(111) L12 YbIn3 surface, 7.9 Å thick layer by HISS -> calculated energy band gap 0.0 eV